DFT (PBEsol) predicts that Au2 Rb2 S1 Se1 (#38) has a maximum phonon frequency at Γ (simulation cell) of 328.8 cm-1.
rigid-ion Morse (force field) predicts that Sc2Sn2O7 (C2/m) has a maximum phonon frequency at Γ (simulation cell) of 983.2 cm-1.
HSE06 hybrid DFT predicts that NaLiCa2SbP (Pm) has a maximum phonon frequency at Γ (simulation cell) of 340.5 cm-1.
r2SCAN meta-GGA gives Pb2ZrTiO6 (Pm) a maximum phonon frequency at Γ (simulation cell) of 782.0 cm-1.
r²SCAN+D3(BJ) predicts that cubic calcium metagermanate perovskite has a maximum phonon frequency at Γ (simulation cell) of 912.4 cm-1.
r2SCAN meta-GGA gives Al2 As1 In1 P1 Sb1 (#5) a maximum phonon frequency at Γ (simulation cell) of 386.8 cm-1 and a mixing energy relative to InAl₂P₂Sb and InAl₂As₂Sb in the Imm2 structure of 0.382 meV per atom.
DFT (PBEsol) gives potassium gallium chloride (K₂GaCl₅) (#107) a maximum phonon frequency at Γ (simulation cell) of 358.9 cm-1.
DFT (PBEsol) gives Ti3GaB (Pm-3m) a maximum phonon frequency at Γ (simulation cell) of 734.1 cm-1.
r2SCAN meta-GGA predicts that lithium copper gallium sulfide (LiCuGa₂S₄) (#82) has a maximum phonon frequency at Γ (simulation cell) of 407.2 cm-1.
PET-OMat-S (machine-learned potential) predicts that B4 C4 Cd1 Mg1 (#10) has a maximum phonon frequency at Γ (simulation cell) of 1130 cm-1.
rVV10 gives hafnium vanadium iodide (HfVI₆) (#12) (+1.5% biaxial (0001) strain at constant perpendicular cell length) a maximum phonon frequency at Γ (simulation cell) of 202.1 cm-1, a maximum local spin moment of 2.501 μ_B, an E_strained − E_unstrained of 1.692 meV per atom and an average in-plane stress (σ_xx + σ_yy)/2 (tensile > 0) of 0.462 GPa.
HISS predicts that molybdenum tungsten oxide (MoWO₆) (#2) has a maximum phonon frequency at Γ (simulation cell) of 1132 cm-1 and a mixing energy relative to WO₃ and MoO₃ in the P21/c structure of 8.645 meV per atom.